Computed values

formula, space group, case, functional, remark, result
Al3Ti, I4/mmm, "free-standing 0.79 nm thick (101) film, D022 structure, 9 atomic layers, both faces Al-terminated and cut 0.87 Å above the next Al layer, 300 K, current along [1-1-1]", RPBE on rescaled r2SCAN geometries, not checked against measurements, ballistic Landauer conductance per unit width at μ − E_F = -0.2 eV 5.32 G₀/nm; ballistic Landauer conductance per unit width at μ − E_F = -0.1 eV 4.44 G₀/nm; ballistic Landauer conductance per unit width at μ − E_F = +0.1 eV 3.65 G₀/nm; ballistic Landauer conductance per unit width at μ − E_F = +0.2 eV 3.10 G₀/nm
bare Cu(110) vs. a-SiO2 (4.1 OH/nm²), -, "initial uptake of HfCl4 with no inhibitor, precursor partial pressure 10 Pa", transition-state theory on optB88-vdW//r2SCAN+rVV10 (no better than guessing on published processes), "r2SCAN+rVV10 missed its lab check on sticking probabilities; first steps on ideal surfaces, not a film's selectivity; one patch of a glass that a learned potential made; the limits are for a further step that takes 1 s or no time; the slab has a lower form; this approach missed its lab check on selectivity; uptake on Cu(110) may be too high", "lower bound on log10 of the ratio of uptake rates, Cu(110) to SiO2, at 250 °C -4.2; lower bound on log10 of the ratio of uptake rates, Cu(110) to SiO2, at 350 °C -6.0; upper limit of log10(R_Cu(110)/R_SiO2) for uptake at 250 °C 0.0; upper limit of log10(R_Cu(110)/R_SiO2) for uptake at 350 °C 0.1"